r2SCAN+rVV10 run on non-crystalline Al3O3N, one triplet O2 molecule, at one cell's bottleneck, centred 1.4 Å from the nearest atom of the undisturbed glass, closest contact O to Al 1.93 Å (remark: not checked against measurements; a learned potential made the glass; bonds of the glass change; the search can miss sites where the gas takes an electron or reacts; for the intact gas, which may also react with the glass; the gas reacts beyond the saddle; the gas is partly an ion, which semilocal DFT favours; some of the gas's spin passes to the glass; a lower path may be missing) finished: permeation energy barrier ΔE_perm (top of the easiest pathway through the glass, with the free gas as zero) = 4.80 eV, bottleneck energy of the easiest diffusion path through the glass, relative to the most stable site = 3.51 eV, zero-point contribution to the permeation barrier = 0.06 eV
rev-vdW-DF2 run on reaction Al(iPr-amd)Cl* → AlCl* + iPr-amd* on Al-terminated NiAl(100), iPr-amd: N,N'-diisopropylacetamidinate (remark: this method missed its lab check; DFT didn't follow the whole path) finished: activation energy from the adsorbed reactant = 1.01 eV
harmonic transition-state theory on r2SCAN+rVV10//rev-vdW-DF2 run on Ru(CO)5* + O* → Ru(CO)4* + CO2* on Ru(0001) predosed to 10.1 O per nm², 1.59 nm² cell (remark: the same calculation in rev-vdW-DF2 missed its lab check on clean surfaces' barriers; an adsorbed state may be short-lived; the path may rise further; only an estimate, as no saddle converged; may be too fast, as any rise to the separated fragments isn't counted) finished: log10 of the site-normalized forward rate constant in s⁻¹ at unit coverages, 200 °C = -7.8, log10 of the site-normalized forward rate constant in s⁻¹ at unit coverages, 300 °C = -4.1, log10 of the site-normalized forward rate constant in s⁻¹ at unit coverages, 400 °C = -1.5
HSE06 run on Al8SbAs7 (F-43m), Gd on Al's site, an ordered alloy, on the 16e site with 4 As neighbours at a mean 2.48 Å finished: nearest-neighbour Gd–As distance, charge state 0 = 2.76 Å, distance of the Gd atom from the lattice site, charge 0 = 0.09 Å
r2SCAN ΔSCF on r2SCAN+rVV10 geometries run on bare, unpassivated (001) surface of the C54 polymorph of TiSi2, C atom (bonded to H, C and 2 Co, and to Ti of the surface) of intact adsorbed dicobalt hexacarbonyl tert-butylacetylene, coverage 0.64 per nm² (remark: its lab check passed, but had no case like this; the thin slab distorts; the surface is metastable, as it has a lower form; partly dissociated, with a bond stretched by over 18%) finished: BE(C 1s) relative to the Fermi edge with single-line experimental calibration = 283.51 eV
HSE06 on r2SCAN geometries run on aluminium antimonide (F-43m, no. 216), Cu_i at the 30° Sb-core Shockley partial, Burgers vector 1/6⟨112⟩, line along ⟨110⟩, glide plane (111), core structure: glide set, with its core atoms paired along the line, one defect per 17.5 Å of line (remark: not checked against measurements; includes the potential of a charged line, which depends on the cell) finished: ε(+1/-1) − E_VBM,bulk at the core = 0.31 eV
harmonic transition-state theory on rev-vdW-DF2 run on the reaction Cu(CH3CH(CH2)CH3)* + H* → Cu* + CH3CH(CH3)CH3* on Al/Cu-terminated θ-CuAl2(101) (remark: this method missed its lab check on barriers; a bond is so stretched that an adsorbate may be little more than its pieces; the barrier may be far too high, as the path may not begin at the reactant's lowest pose; the path may not begin at the reactant's pose) finished: log10 of the site-normalized forward rate constant in s⁻¹ at unit coverages, 200 °C = 2.8, log10 of the site-normalized forward rate constant in s⁻¹ at unit coverages, 300 °C = 4.6, log10 of the site-normalized forward rate constant in s⁻¹ at unit coverages, 400 °C = 5.9
HSE06 on r2SCAN+rVV10 geometries run on a parallel bilayer of CdI2-type ZnBr2 on PtSe2 in AbC AbC stacking, sites lettered from the bottom, anions in capitals, strained to a common lattice (remark: not checked against measurements) finished: theoretical Eg = 1.96 eV